First-principles data

compound; symmetry; case; method; remark; substitution energy [eV]
Sn5Ge8Si; Cm; In substituting for Sn (site 2 of 5), 1 in 15; vdW-DF3-opt2; -; 0.31
orthorhombic Ba2SiO4; Pnma; Fe substituting for Si, 1 in 4; DFT-PBEsol; -; 5.93
A15 Cr3Pt; Pm-3n; Mn substituting for Pt, 1 in 8; DFT-HSE06; doubtful: the cells may differ in a second way, such as a distortion that only some of them made, so their differences needn't come from the stated change; 0.90
orthorhombic Ba2CuO3; Immm; rhenium dopant on a copper site (Re(Cu)), on 1 of 5 sublattice sites; DFT-r2SCAN; doubtful; -0.92